Computed values

DFT-r2SCAN run on chalcopyrite silver gallium selenide [I-42d, #122] finished: calculated direct band gap = 0.84 eV [experimental value: band gap 1.8 eV (chalcopyrite, 298 K, direct)]
DFT-r2SCAN run on YCo2Al [Pmma] (remark: the magnetic order is undecided) finished: magnetic moment per atom = 0.81 Bohr magnetons per atom
r2SCAN+rVV10 run on cadmium silicon arsenide (CdSiAs2) [P-4m2, #115] finished: B_0 = 69 GPa
DFT-r2SCAN run on ReMnB4 [Pmma], (001) surface finished: work function Φ = 4.45 eV